r²SCAN on r²SCAN+rVV10 geometries predicts that the adsorbed product of the step S-H* + ZnEt2 → S-ZnEt* + C2H6 on zinc-blende ZnS(110) with one H2S per outermost Zn, two thirds intact and one third as SH + H (surface concentration Γ = 0.82 nm⁻²) (remark: the surface is metastable, as it has a lower form; the product may have lower forms) has a ΔE_vac relative to the adsorbate-free surface of 0.38 eV.
r²SCAN on r²SCAN+rVV10 geometries gives intact adsorbed (3-aminopropyl)triethoxysilane on dehydrated a-SiO2 (strained, exposed Si sites, 1.4 free OH nm⁻²) (surface concentration Γ = 0.69 nm⁻²) (remark: one small patch, and a learned potential made the glass; the surface is metastable, as it has a lower form) a ΔE_vac relative to the adsorbate-free surface of -1.26 eV.
r²SCAN on r²SCAN+rVV10 geometries gives the adsorbed product of the step S-H* + Hf(NMe2)4 → S-Hf(NMe2)3* + HNMe2 on Ge(100)-(2×1), with one SH and one H on each dimer, and every SH on the same side of the row (coverage 0.78 per nm²) (remark: the product may have lower forms) a ΔE_vac relative to the adsorbate-free surface of -0.76 eV.
r²SCAN on r²SCAN+rVV10 geometries predicts that adsorbed atomic O on fluorine-terminated m-HfO2(001) with a bridging F density of 7.6 nm⁻² (surface concentration Γ = 0.95 nm⁻²) (remark: one of several forms of this termination; the surface is metastable, as it has a lower form) has a ΔE_vac relative to the adsorbate-free surface of 0.02 eV.
r²SCAN on r²SCAN+rVV10 geometries predicts that reacted acetic acid (split into C2H3O2 (on In) and H (on O)) on (111) facet of In2O3 in the bixbyite structure, hydroxylated to 3.4 bridging OH per nm² (surface concentration Γ = 0.56 nm⁻²) (remark: other products may be lower) has a ΔE_vac relative to the adsorbate-free surface of -0.06 eV.
r²SCAN on r²SCAN+rVV10 geometries gives the adsorbed product of the step N-SiH(NMe2)2* + H → N-SiH(NMe2)(NMeCH2)* + H2 (earlier: SiH(NMe2)3 binds at N-H and loses NMe2 as HNMe2) on β-Si3N4(0001) surface with 6.0 NH2 and 6.0 NH groups per nm² (surface concentration Γ = 0.67 nm⁻²) (remark: the product may have lower forms) a ΔE_vac relative to the adsorbate-free surface of 0.30 eV.
r²SCAN on r²SCAN+rVV10 geometries predicts that reacted SF4 (split into F3S (on O) and F (on Al)) on bare α-Al2O3(0001) (coverage 0.73 per nm²) (remark: other products may be lower) has a ΔE_vac relative to the adsorbate-free surface of 0.52 eV.
r²SCAN on r²SCAN+rVV10 geometries gives the adsorbed product of the step Si-H* + SiCl4 → Si-SiCl3* + HCl on Si0.5Ge0.5(100)-(2×1), with one H on each dimer atom (coverage 0.82 per nm²) (remark: one random arrangement of the alloy; the product may have lower forms) a ΔE_vac relative to the adsorbate-free surface of 0.34 eV.
r²SCAN on r²SCAN+rVV10 geometries gives reacted SiMe3(NMe2) (turned into C5H16NSi (with H from the slab, with no bond to the surface)) on GaN(0001) with 0.75 ML OH and 0.25 ML H2O together capping every top Ga atom (surface concentration Γ = 0.95 nm⁻²) (remark: the slab has an unscreened polarization field; the surface is metastable, as it has a lower form; other products may be lower) a ΔE_vac relative to the adsorbate-free surface of -1.55 eV.
r²SCAN on r²SCAN+rVV10 geometries gives intact adsorbed acetone on Si(100)(2×1) with 0.5 ML OH and 0.5 ML H paired on each dimer, with OH confined to one side of the row (surface concentration Γ = 0.85 nm⁻²) (remark: the surface is metastable, as it has a lower form; at best metastable, as a reacted form is lower) a ΔE_vac relative to the adsorbate-free surface of -0.73 eV.
r²SCAN on r²SCAN+rVV10 geometries predicts that the adsorbed product of the step O-H* + SnBr4 → O-SnBr3* + HBr on hydroxylated wurtzite ZnO(0001), with 5.6 bridging OH per nm² (coverage 0.92 per nm²) (remark: the slab has an unscreened polarization field; the product may have lower forms) has a ΔE_vac relative to the adsorbate-free surface of 1.87 eV.
r²SCAN on r²SCAN+rVV10 geometries predicts that the adsorbed product of the step O-H* + O-ZrCl3* → (O)2ZrCl2* + HCl (earlier: ZrCl4 binds at O-H and loses Cl as HCl) on amorphous InGaZnO4 bearing 6.9 OH groups per square nanometer (surface concentration Γ = 0.86 nm⁻²) (remark: one small patch, and a learned potential made the glass; the surface is metastable, as it has a lower form; the product may have lower forms) has a ΔE_vac relative to the adsorbate-free surface of 1.43 eV.
r²SCAN on r²SCAN+rVV10 geometries predicts that intact adsorbed BuPO3H2 on TiO2(001) (anatase, hydroxylated, terminal OH at 4.7 nm⁻²) (surface concentration Γ = 0.78 nm⁻²) (remark: the real surface's full reconstruction is left out) has a ΔE_vac relative to the adsorbate-free surface of -0.63 eV.
r²SCAN on r²SCAN+rVV10 geometries gives intact adsorbed AlMe3 on (10-10)-oriented AlN whose outermost Al atoms each carry one NH2 and whose outermost N atoms each carry one H (surface concentration Γ = 1.08 nm⁻²) a ΔE_vac relative to the adsorbate-free surface of 1.16 eV.
r²SCAN on r²SCAN+rVV10 geometries predicts that intact adsorbed MeOH on amorphous Ta2O5 with 4.7 OH per nm² (coverage 0.79 per nm²) (remark: one small patch, and a learned potential made the glass; the surface is metastable, as it has a lower form) has a ΔE_vac relative to the adsorbate-free surface of -0.14 eV.
r²SCAN on r²SCAN+rVV10 geometries gives reacted H2Se (split into HSe (on Zr) and H (on O)) on bare monoclinic ZrO2(-111) (coverage 0.75 per nm²) (remark: other products may be lower) a ΔE_vac relative to the adsorbate-free surface of 0.09 eV.